formula & space group & case & theory & result & experiment \\
\hline
α-cristobalite-like carbon dioxide & P4$_{1}$2$_{1}$2 & Sb atom occupying a C lattice site (Sb$_{\mathrm{C}}$), 12.5% Sb doping & r2SCAN & lattice constant a 4.212 angstrom; lattice parameter c 6.118 angstrom; average distance from the dopant site to its 4 nearest neighbors 1.987 angstrom; change in cell volume per atom 19.87 % & - \\
cubic VFeCoSi & F$\bar{4}$3m & - & PBE & lattice constant a 5.650 angstrom; ρ 7.139 g/cm^3; mean nearest-neighbour distance 2.446 angstrom; minimum nearest-neighbour distance 2.446 angstrom & - \\
trigonal lutetium trifluoride & P$\bar{3}$m1 & - & PBEsol & lattice constant a 3.808 angstrom; lattice parameter c 4.204 angstrom; ρ 7.298 g/cm^3; mean nearest-neighbour distance 2.174 angstrom; minimum nearest-neighbour distance 2.102 angstrom & LuF3 (Pnma): density = 8.3 g/cm³ \\
tetragonal ordered Sc$_{0.6}$Al$_{0.4}$N & I4/mmm & - & r2SCAN & lattice constant a 3.087 angstrom; lattice parameter c 21.61 angstrom; ρ 4.174 g/cm^3; mean nearest-neighbour distance 2.107 angstrom; average distance from Al to its 6 nearest neighbors 2.157 angstrom & - \\